DFT results

Formula	System	Functional	Result
single gas-phase pair of neutral Nb and Os atoms	in the lowest electronic state located	scalar-relativistic r2SCAN	energy gap between the two lowest electronic configurations found at 1.1 Å 0.15 eV; energy gap between the two lowest electronic configurations found at 1.2 Å 0.03 eV; energy gap between the two lowest electronic configurations found at 1.3 Å 0.25 eV; energy gap between the two lowest electronic configurations found at 1.4 Å 0.50 eV; energy gap between the two lowest electronic configurations found at 1.5 Å 0.71 eV; energy gap between the two lowest electronic configurations found at 1.6 Å 0.52 eV
an isolated pair of neutral H and V atoms	lowest electronic state found	scalar-relativistic r2SCAN	energy gap between the two lowest electronic configurations found at 0.15 Å 0.75 eV; energy gap between the two lowest electronic configurations found at 0.45 Å 0.94 eV; energy gap between the two lowest electronic configurations found at 0.5 Å 0.84 eV; energy gap between the two lowest electronic configurations found at 0.6 Å 0.74 eV; energy gap between the two lowest electronic configurations found at 0.7 Å 0.83 eV; energy gap between the two lowest electronic configurations found at 0.9 Å 0.88 eV